Q: What does rev-vdW-DF2//r2SCAN+rVV10 give for the etch reaction ZrO2(s) + 4 Htfac(g) → Zr(tfac)4(g) + 2 H2O(g) (tfac = trifluoroacetylacetonate) of bulk ZrO2 (P21/c) (remark: only r2SCAN+rVV10 has a lab check's verdict)?
A: The overall reaction energy per atom removed is -0.26 eV.